{"formula": "GaN(0001) fully capped at the top Ga atoms by OH (three in four) and H2O (one in four)", "case": "recoil ejection of N from the surface, N atom 2.95 Å below the topmost atom, with 4 N-Ga bonds to the surface, recoil along the outward surface normal, 1.05 nm² cell, 0 K", "xc": "r²SCAN molecular dynamics", "remark": "not checked against measurements", "threshold recoil energy [eV]": 11.6, "ratio of the threshold recoil energy to the frozen-atom removal energy": 1.30}
{"formula": "bare rutile GeO2(110)", "case": "recoil ejection of Ge from the surface, Ge atom 1.09 Å below the topmost atom, with 6 Ge-O bonds to the surface, recoil along the outward surface normal, 1.07 nm² cell, 0 K", "xc": "r²SCAN molecular dynamics", "remark": "not checked against measurements; may be off, as the trajectory didn't conserve energy well; it passes close to another atom", "threshold recoil energy (at which the Ge leaves as GeO2) [eV]": 8.97}
{"formula": "initially clean a-InGaZnO4 carrying 0.9 HCl per square nanometre", "case": "recoil ejection of Cl from the surface, outermost surface Cl, 2-fold coordinated to Zn, kicked straight out along the normal, lateral cell area 1.16 nm², 0 K", "xc": "r²SCAN molecular dynamics", "remark": "not checked against measurements; the fragment may still share charge with the slab where its flight was stopped; not converged with the k-mesh; a learned potential made the glass", "threshold recoil energy [eV]": 4.74, "ratio of the threshold recoil energy to the frozen-atom removal energy": 1.01}